Task: estimate the ωB97M-V//ωB97X-D3(BJ) result for the gas-phase dissociation PtCl2(PMe3) → PtCl(PMe3) + Cl (remark: not checked against measurements; includes a large, rough spin-orbit shift).
Answer: bond dissociation energy at 0 K 3.34 eV

Q: What does rev-vdW-DF2 give for IrCl on Al/Ir-terminated IrAl(110) with 6.8 preadsorbed Al(CH₃) per nm² (slab area 1.02 × 10⁻¹⁴ cm² per cell) (remark: this method missed its lab check on clean surfaces)?
A: The formation energy (against Ir(s), HCl(g) and H2(g)) is -1.81 eV and the change in adsorption energy from the clean surface (positive if weaker) is -1.94 eV.

Task: estimate the r2SCAN+rVV10 result for the reaction O-SnI3* + H2O → O-SnI2(OH)* + HI (co-reactant's ligand exchange; following O-H* + SnI4 → O-SnI3* + HI; the grafted Sn is bonded to one O and one OH of the surface) on hydroxylated cubic bixbyite In₂O₃(111) with 3.4 bridging OH groups per nm² (slab model with a 1.78 nm² lateral cell).
Answer: Bader charge of the reacting Sn atom at the transition state 2.03 e, Bader charge of the reacting I atom at the transition state 0.03 e, Bader charge of the reacting O atom at the transition state -1.20 e and Bader charge of the reacting H atom at the transition state -0.01 e

Q: What does TASK give for an O vacancy with added H near the interface of SiO₂ on the polar faces of 4H-SiC (3.1 Å from interface 1 on the amorphous SiO₂ side, Si-face (0001) 4H-SiC/SiO₂ interface) (remark: one site in one model; shallow levels aren't counted)?
A: The stable charge with the Fermi level at the VBM of 4H-SiC is 1 e and the stable charge with the Fermi level at the CBM of 4H-SiC is 0.00 e.

Q: What does HSE06 on r2SCAN+rVV10 geometries give for (B, Y)-codoped AlN in the rocksalt structure (8.33% and 8.33% of cation sites, respectively) (0 GPa, Al₄₀B₄Y₄N₄₈ quasirandom supercell, single configuration) (remark: this method missed its lab check)?
A: The computed band gap (counting any defect levels) is 4.12 eV.

Q: What does r2SCAN+rVV10//rev-vdW-DF2 give for the surface reaction SiHCl₃(ad) → SiCl₃(ad) + H(ad) on the Si termination of C54-TiSi₂(111) in the presence of 10.3 preadsorbed Cl atoms per nm² (slab area 1.36 × 10⁻¹⁴ cm² per cell) (remark: the same calculation in rev-vdW-DF2 missed its lab check on clean surfaces' barriers; the layer has a lower arrangement that the search missed; the barrier may be too high, as the path starts above the reactants' lowest state; the surface itself rearranges; counts from the reactant's rearranged layer; the top may be too high, as its layer is in a higher form than the reactant's; may include a further rebuilding of the surface; a lower path, on which other bonds change too, may exist)?
A: The energy of the transition state relative to the gas-phase reactant is 1.54 eV.

Q: What does ωB97M-V//ωB97X-D3(BJ) give for the post-reaction complex of the ligand exchange Rh(CH₂CHCH₂)(CO)₂ + SiCl(CH₃)₃ → RhCl(CO)₂ + Si(CH₂CHCH₂)(CH₃)₃ in the gas phase (spin singlet) (remark: not checked against measurements)?
A: The enthalpy at 298 K relative to the separated reactants is 12.1 kJ/mol.

Q: What does rev-vdW-DF2 give for the reaction Sc(Me-amd)Cp2* → Sc(cyclo[CCHCHCHCH])(Me-amd)(Cp)* + H* on Al/Sc-terminated Al3Sc(111) precovered with 2.0 (Cp) per nm² (2.03 nm² cell, Me-amd: N,N'-dimethylacetamidinate) (remark: this method missed its lab check on clean surfaces' barriers; any barrier to entering the layer is left out)?
A: The energy of the transition state relative to the gas-phase reactant is 0.22 eV.

Q: What does LAK on r2SCAN geometries give for a Ga atom (bonded to 4 O; 3.10 Å from the defect) at interstitial H (charge +1; as a hydroxyl; nearest metals Ga at 2.5 Å, In at 2.7 Å, In at 2.9 Å, Zn at 3.1 Å and Ga at 3.1 Å) in amorphous In-Ga-Zn oxide (In:Ga:Zn = 2:3:1) (remark: such values missed their lab check; a learned potential made the glass)?
A: The quadrupole coupling C_Q of ⁷¹Ga is -10.2 MHz.

Task: estimate the r2SCAN on r2SCAN+rVV10 geometries result for a surface O atom (bonded to Ga, and to Si of the adsorbate; 0.5 Å above the adsorbate-free surface's top heavy atom) beside reacted SiH2I2 (split into SiH2 (on O) and 2 × I (on Ga)) on bare β-Ga₂O₃ (010) surface (at a coverage of 0.73/nm²) (remark: the surface is metastable, as it has a lower form; other products may be lower).
Answer: Bader charge of O (ground state) -1.48 e and Bader charge of O (with the core hole, counting its charge) -0.86 e

Q: What does harmonic transition-state theory on r2SCAN+rVV10//rev-vdW-DF2 give for SiH₂Cl₂* → SiHCl₂* + H* on Ni/Si-terminated NiSi(111) with 1.9 Me-amd per nm² (1.54 nm² cell, Me-amd: N,N'-dimethylacetamidinate) (remark: the same calculation in rev-vdW-DF2 missed its lab check on clean surfaces' barriers; an adsorbed state may be short-lived; the barrier may be too high, as the path starts above the reactants' lowest state; the layer rearranges into a higher form than its reference, and a lower one may exist; the search may have missed a lower arrangement of the layer; the saddle is mainly another motion than the bond's breaking)?
A: The log10 of the forward rate constant in s⁻¹ (200 °C) is 7.2, the log10 of the forward rate constant in s⁻¹ (300 °C) is 8.0 and the log10 of the forward rate constant in s⁻¹ (400 °C) is 8.6.

Task: estimate the r2SCAN+rVV10 result for one Si atom on free-standing graphene with a four-atom hole (one C and its three neighbours) (TS geometry for crossing the membrane) (remark: bonds of the sheet break open; within the noise).
Answer: harmonic wavenumber of the guest with the sheet held still (3rd highest mode, negative if imaginary) -78 cm-1

Q: What does HSE give for Sr_La-Si_La in A-La₂O₃ (charge +1, spin 1/2, about C1 symmetry, nucleus: O with 4 La at 2.37 to 2.45 Å, 2.88 Å from the atom with the most spin) (remark: a lower, rearranged state exists)?
A: The principal ¹⁷O hyperfine value (smallest in size) is 1.31 MHz, the principal ¹⁷O hyperfine value (middle in size) is 1.39 MHz, the principal ¹⁷O hyperfine value (largest in size) is -16.2 MHz and the core-polarization part of the isotropic ¹⁷O hyperfine coupling is 4.87 MHz.

Task: estimate the HSE06 on r2SCAN geometries result for In₂O₃ (Ia-3) doped with phosphorus to 9.5×10²⁰ cm⁻³ (3.12% of the indium sites) (neutral dopants periodically arranged on sites of symmetry 2 with 6-fold oxygen coordination, undoped lattice constants from r2SCAN, SOC omitted) (remark: not checked against measurements).
Answer: band velocity relative to the undoped band's (corrected for the array's band folding, at the Fermi surface) 1.01, spectral weight kept by the unfolded band (at the Fermi surface) 89 %, share of the band on P (at the Fermi surface) 0.6 % and share of the band on the replaced atom before doping (at the Fermi surface) 1.6 %

Task: estimate the r2SCAN+rVV10 result for the band of the symmetric C-H stretch of CH3 bonded to C (one mode per cell) at the reacting site after the step O-MoCl4* + BEt3 → O-MoEtCl3* + BEt2Cl (earlier: MoCl5 binds at O-H and loses Cl as HCl) on hydroxylated α-cristobalite SiO₂(101) (single silanols, 4.9 OH/nm²) (computational cell 1.6 nm² in area) (remark: the product may have lower forms).
Answer: mean length of the stretching bonds 1.097 Å and Cartesian force constant between the bond's two atoms (along the bond) 29.1 eV/Å²

Task: estimate the GGA-PBEsol result for sulfur diffusion along the Σ5 (310)[001] symmetric tilt grain boundary in fcc gold (remark: the same calculation in r2SCAN missed its lab check).
Answer: segregation energy from its most stable site in bulk Au (negative if bound) -0.96 eV

Task: estimate the r²SCAN result for Ar at the Σ11 (332)[1-10] symmetric tilt grain boundary in bcc Mo (Mo substitutional site, 2.0 Å off the boundary plane, 1 solute/0.93 nm²) (remark: this method missed its lab check).
Answer: segregation energy from a substitutional site in bulk Mo (negative if bound) -1.55 eV

Q: What does RPBE on rescaled r2SCAN geometries give for the bound P–vacancy pair, with the vacancy on the Si site, in cubic Ni₃Si (Pm-3m, No. 221) (remark: not checked against measurements; the small cell strains the interstitial, raising its energy)?
A: The log10 of the vacancies per host atom needed to trap half of the P (100 °C) is -69.8, the log10 of the vacancies per host atom needed to trap half of the P (400 °C) is -38.8 and the log10 of the vacancies per host atom needed to trap half of the P (800 °C) is -24.4.

Task: estimate the HSE06-D3(BJ)//r2SCAN+rVV10 result for the ligand transfer F* + Zn(acac)2 → acac* + ZnF(acac), which hands acac to a top La atom (originally bonded to 9 F) on LaF₃(0001) (periodic surface cell, 1.33 nm² in area) (remark: r2SCAN+rVV10 missed its lab check on barriers; a higher saddle may lie on the way; a lower path may exist).
Answer: activation barrier (from the adsorbed state) 1.03 eV, transition-state energy (relative to the separated reactants) -1.01 eV, reverse barrier (from the adsorbed products) 0.23 eV and overall barrier (largest rise from any state to a later one, desorption included) 2.72 eV

Task: estimate the PBE0-D3(BJ)/SMD//B3LYP-D4 result for the aqueous oxidation of the Si-H bond of SiH(OH)2-H by peracetic acid (3 further explicit waters, etchant at 1 mol/L, an alternative to the lowest path found, multistep oxidation) (remark: this method missed its lab check).
Answer: Gibbs energy barrier at 25 °C (largest rise from the reactants or any minimum reached first) 82.0 kJ/mol

Task: estimate the ωB97M-V/SMD//B3LYP-D4 result for H₃PO₄-facilitated water attack on cluster-modeled SiGe (GeH(OH)₂-SiH₃) with Ge-Si bond rupture in an aqueous medium (adduct-free direct pathway, 1 M etchant, 3 added explicit waters) (remark: this method missed its lab check; ωB97M-V's barriers for Ge and SiGe are far above those from measured etch rates).
Answer: gas-phase electronic part of the Gibbs energy barrier at 25 °C 64.2 kJ/mol, continuum solvation part of the Gibbs energy barrier at 25 °C 52.7 kJ/mol, zero-point part of the Gibbs energy barrier at 25 °C -9.9 kJ/mol, thermal enthalpy part of the Gibbs energy barrier at 25 °C -4.7 kJ/mol and entropic (-TΔS) part of the Gibbs energy barrier at 25 °C 63.3 kJ/mol

Task: estimate the CCSD(T)//ωB97X-D3(BJ) result for the gas-phase reaction Ru(OH)Cl₃ + H₂O → Ru(OH)₂Cl₂ + HCl (remark: the same calculation in ωB97M-V missed its lab check on transition metals' reaction enthalpies).
Answer: reaction enthalpy at 298 K 12.8 kJ/mol

Task: estimate the r2SCAN on r2SCAN+rVV10 geometries result for a C atom (bonded to H, 2 C and Mg; one of 2 alike) of intact adsorbed MgCp2 on bare RuAl(110) (coverage 1.00 per nm²) (remark: partly dissociated, with a bond stretched by over 18%; at best metastable, as a reacted form is lower).
Answer: Bader charge of C (ground state) -0.27 e, Bader charge of C (with the core hole, counting its charge) -1.36 e and adsorbate's gain of Bader electrons with the core hole (which overstates the charge transfer) 0.67

Task: estimate the HSE06 ΔSCF result for an O atom (bonded to 2 Al at 1.70 to 1.76 Å with an angle of 145°; 4.4 Å from the defect's centre; 5.5 Å into the amorphous Al2O3 from the other interface) at an O vacancy (charge 0; 4.2 Å into the amorphous Al2O3 from the interface) in a stack of a-HfO₂ on a-Al₂O₃ (remark: atoms' shifts narrowly missed their lab check; one small model of the interface; not converged with the cell's size).
Answer: core-level O 1s binding-energy shift (relative to the mean line inside the amorphous Al2O3 without the defect) -0.73 eV

Task: estimate the r²SCAN result for cubic BeSe (F-43m, No. 216).
Answer: Bader charge of Se (on the site beside 4 Be) -1.62 e and Bader charge of Be (on the site beside 4 Se) 1.62 e

Q: What does r²SCAN give for V_Si-P_Si in zircon-type ZrSiO₄ (q = -3)?
A: The Bader charge of O (one atom 1.8 Å from the defect's centre) is -1.49 e, the Bader charge of O (one atom 1.9 Å from the defect's centre) is -1.16 e, the Bader charge of O (mean over 2 atoms 2.1 Å from the defect's centre) is -1.50 e, the Bader charge of O (mean over 2 atoms 2.2 Å from the defect's centre) is -1.16 e, the Bader charge of Zr (one atom 2.6 Å from the defect's centre) is 2.70 e and the Bader charge of Zr (one atom 2.8 Å from the defect's centre) is 2.65 e.

Q: What does optB86b-vdW on r2SCAN geometries give for Ti hopping between interstitial positions in hexagonal Ta₅N₆ (P6₃/mcm, No. 193) (remark: not checked against measurements; a lower path may be missing; may be a little too low, as the path may rely on the cell's periodic images)?
A: The migration barrier (within the (001) plane) is 4.41 eV, the upper bound on the migration barrier (in all three dimensions) is 7.81 eV and the solution energy at the highest saddle (against bulk Ti) is 3.78 eV.

Q: What does r2SCAN on HSE06 geometries give for Nᵢ-Mn_Ga in GaN (charge -1, spin 2, about Cs symmetry, nucleus: Ga with 4 N at 1.91 to 1.97 Å, 3.26 Å from the atom with the most spin) (remark: the isotropic part lacks core polarization; in a test radical the isotropic part was over 25% off the all-electron value)?
A: The isotropic ⁶⁹Ga hyperfine coupling a is 9.13 MHz and the axial ⁶⁹Ga hyperfine coupling b (A∥ = a + 2b) is 0.70 MHz.

Task: estimate the PBEsol on HSE06 geometries result for a Si dangling bond (backed by two Si and one O) (charge +1; 0.9 Å into the Si from the interface; nearest its centre are Si at 0.0 Å, O at 1.6 Å and Si at 2.3 Å) in a stack of Si(001) with an overlayer of HfO₂ (remark: atoms' shifts narrowly missed their lab check; one small model of the interface).
Answer: initial-state Si 2p binding-energy shift caused by the defect (mean over 2 atoms 4.0 Å from the defect's centre) 0.28 eV and initial-state O 1s binding-energy shift caused by the defect (one atom 4.0 Å from the defect's centre) 0.22 eV

Q: What does r²SCAN give for an ordered alloy with As on 1 of 8 P sites in InP (F-43m) (neutral In8P7As cell of symmetry F-43m, in tension along [111], other stresses relaxed)?
A: The transverse strain (perpendicular to the load and to [1-10], at 15% tensile strain) is -2.0 %, the transverse strain (perpendicular to the load and to [1-10], at 16.4% tensile strain) is -2.0 %, the transverse strain (perpendicular to the load and to [1-10], at 17.5% tensile strain) is -2.0 %, the transverse strain (perpendicular to the load and to [1-10], at 18.8% tensile strain) is -1.9 % and the transverse strain (perpendicular to the load and to [1-10], at 20% tensile strain) is -1.8 %.

Q: What does r²SCAN give for Rh diffusion via vacancies in cubic NbC (Fm-3m, No. 225) (C-site substitutional–vacancy pair, vacancy also on the C site)?
A: The Bader charge of Rh (at the transition state) is -0.98 e, the magnetic moment of Rh (at the transition state) is 0 μB, the relaxation volume (at the transition state) is 16.7 Å³, the shortest Rh-C distance (at the transition state) is 2.06 Å and the shortest Rh-Nb distance (at the transition state) is 2.44 Å.

Task: estimate the r2SCAN+rVV10 result for the reaction Ge-Ge + NH3 → Ge-NH2 + H-Ge of one molecule with one Ge-Ge bond in glassy GeSe (at one 2.6 Å bond picked as typical, with the attacked Ge bonded to 3 Se and 1 Ge, and the leaving Ge to 2 Se and 1 Ge at angles of 94° and 103° to the bond, in the product) (remark: a learned potential made the glass; the attacked bond doesn't fully break).
Answer: Bader charge of the attacked Ge 1.10 e, Bader charge of the leaving Ge 0.78 e, Bader charge of the molecule's N -1.36 e and Bader charge of the transferred H -0.30 e